Computed values

According to SevenNet-l3i5 (machine-learned potential), the (11-20) surface of LaTiNi2Ge2 (P-3m1) (4.1 Å film) has a specific surface energy of 1.13 J m⁻². According to hybrid DFT (HSE06), the AgAu$_{5}$Sc$_{6}$ (010) surface (#65) (21.5 Å film) (remark: doubtful: it includes the strain energy of another functional's geometry) has a specific surface energy of 1.21 J m⁻². At the DFT-PBEsol level, the Al$_{4}$Mg$_{2}$Sr$_{3}$ (010) surface (#12) (9.6 Å film) shows a specific surface energy of 0.74 J m⁻². According to r²SCAN+SOC, the half-Heusler RhThSb (110) surface (11.7 Å film) has a specific surface energy of 1.20 J m⁻².